r2SCAN meta-GGA gives the complex formed by two interstitial hydrogen atoms in aluminium [Fm3̄m, No. 225] (108-site cell, d(H–H) = 1.93 Å, 3 bridging host atoms, one H 4-fold and one 6-fold coordinated by Al) an excess relaxation volume of the pair over the two separated defects combined of -1.7 Å³, a max. displacement of a matrix atom of 0.14 angstrom, a q_Bader(H), lower of 2 distinct values of -1.30 e, a higher of the 2 distinct H Bader charges of -1.13 e, a shortest H-Al interatomic distance, lower of 2 distinct values of 1.80 angstrom and a d_min(H–Al), higher of 2 distinct values of 1.95 angstrom.